crystal	symmetry	method	result
Zn₂CdBe₂S₅	R3m	MACE-MPA-0 (machine-learned potential)	lowest Γ-point phonon frequency excluding acoustic modes (imaginary reported as negative) 43.10 cm⁻¹
iron(III) selenide	R-3c	PET-OMat-S (machine-learned potential)	E_f -0.2 eV per atom